Compound, Symmetry, Case, Functional, Remark, Result
Rb2AuCuSe2, C2/m, -, DFT (LDA), -, volume 31 Å³ per atom
AgNiSb2, P-3m1, -, DFT-PBEsol, -, "density of states within about 0.2 eV of the Fermi level 0.356 states/eV per atom; mean Fermi velocity 7.514 10⁵ m/s; Drude plasma energy (mean over directions) 5.691 eV; Drude plasma energy (in the basal plane) 6.231 eV; Drude plasma energy (along c) 4.416 eV; resistivity times mean free path, ρλ (mean over directions) 13.41 10⁻¹⁶ Ω m²"
Na2TiCl6, P-3m1, -, DFT (LDA), doubtful, electron effective mass 1.41 electron masses
Al3GaP2Bi2, C2, -, PBEsol+D3(BJ), -, formation energy -0.1 eV per atom
BeCd3ZnTe5, R3m, -, DFT-r2SCAN, -, formation energy -0.5 eV per atom
IrRhCuGa, F-43m, -, DFT-HSE06, without LO-TO splitting, highest zone-center phonon 235 cm⁻¹
A15 V3Ir, Pm-3n, +3% uniaxial strain along [001], DFT-HSE06, -, "density of states within about 0.2 eV of the Fermi level 0.341 states/eV per atom; energy relative to the unstrained cell 16.43 meV/atom; uniaxial stress, positive in tension 13.04 GPa"
Si, Ia-3, -1.6% biaxial strain in the (001) plane, DFT-HSE06, -, "energy relative to the unstrained cell 6.663 meV/atom; mean in-plane stress, positive in tension -3.733 GPa"
Zr3Ti3Sn2Si, P-62m, -, PET-OMAD-S (machine-learned potential), -, lowest optical phonon at the zone centre (negative if imaginary) 112.2 cm⁻¹
Mg4RhAu, P4/mmm, -, WC, -, density of states within about 0.2 eV of the Fermi level 0.262 states/eV per atom
Zr3Ir6Fe2Co, C2/m, -, DFT (LDA), -, calculated band gap 0.0 eV
PtTeSe, P3m1, -, DFT (LDA), doubtful: it relaxed to a cell whose proportions differ from the given one's by over 8%, density of states within about 0.2 eV of the Fermi level 0.349 states/eV per atom; mean Fermi velocity 5.326 10⁵ m/s